{"formula": "amorphous SiO2 at an OH density of 4.1 per nm² on which Ru(cymene)(chd) has bound as O-Ru(cymene)(chd·H)* by taking H from a surface O-H*", "case": "reaction Ru(cymene)(chd·H)* + H2 → Ru(chd·H)(H2)* + cymene (with further changes of bonds), 1.45 nm² surface unit cell, gas-phase pressure of 10 Pa", "xc": "transition-state theory on HSE06-D3(BJ)//r2SCAN+rVV10", "remark": "not checked against measurements; one patch of a glass that a learned potential made; other bonds change too; the precursor's own reaction is doubtful; the slab has a lower form; with estimated vibrations", "Arrhenius activation energy of desorption of the gaseous product (250 °C) [eV]": 0.89, "log10 of the rate constant of desorption of the gaseous product in s⁻¹ (250 °C)": 9.0}
{"formula": "hydroxylated m-HfO2(-111) (2.3 terminal OH/nm², 2.3 bridging OH/nm²)", "case": "reaction [C6H6N]* + HfCl4 → Cl* + [C6H6N]HfCl3 at a full inhibitor layer of aniline (bound by aniline + OH* → C6H6N* + H2O; 4.6 per nm²), less one molecule per cell,, 1.31 nm² surface unit cell, gas-phase pressure of 10 Pa", "xc": "transition-state theory on r2SCAN+rVV10", "remark": "not checked against measurements; with estimated vibrations", "Arrhenius activation energy of desorption of the gaseous product (250 °C) [eV]": 1.07, "log10 of the prefactor of desorption of the gaseous product in s⁻¹ (250 °C)": 19.9, "log10 of the rate constant of desorption of the gaseous product in s⁻¹ (250 °C)": 9.6}
{"formula": "amorphous MoO3 with an OH density of 4.1 nm⁻², as a model of native Mo oxide", "case": "reaction O-H* + Hf(NMe2)4 → O-Hf(NMe2)3* + HNMe2 (Hf(NMe2)4 = tetrakis(dimethylamido)hafnium) at a full inhibitor layer of bis(dimethylamino)dimethylsilane (bound by SiMe2(NMe2)2 + H* → SiC4H12N* + C2H7N; 2.0 per nm²), 1.46 nm² surface unit cell, gas-phase pressure of 10 Pa", "xc": "transition-state theory on rev-vdW-DF2//r2SCAN+rVV10", "remark": "not checked against measurements; one patch of a glass that a learned potential made; with estimated vibrations", "Arrhenius activation energy of desorption of the gaseous product (250 °C) [eV]": 0.79, "log10 of the rate constant of desorption of the gaseous product in s⁻¹ (250 °C)": 11.1}
{"formula": "amorphous Si3N4 with 4.3 NH2 and 4.3 NH per nm²", "case": "reaction N-H* + HfCl4 → N-HfCl3* + HCl at a full inhibitor layer of (3-aminopropyl)triethoxysilane (bound by APTES → SiC9H22NO3* + H*; 1.7 per nm²), less one molecule per cell,, 1.16 nm² cell, gas at 10 Pa", "xc": "transition-state theory on optB88-vdW//r2SCAN+rVV10", "remark": "not checked against measurements; its edge-sharing tetrahedra may be unusually reactive; one patch of a glass that a learned potential made; the separated products may be too high; the slab has a lower form; with estimated vibrations", "Arrhenius activation energy of desorption of the gaseous product (250 °C) [eV]": 0.73, "log10 of the rate constant of desorption of the gaseous product in s⁻¹ (250 °C)": 8.8}